crystal & space group & functional & remark & mixing energy relative to Co2ZrGe2 and Co2NbGe2 in the I4/mmm structure [meV/atom] \\
\hline
cobalt zirconium niobium germanide (Co4ZrNbGe4) & Cmmm & LDA & doubtful: it includes the strain energy of another functional's geometry & 0.447 \\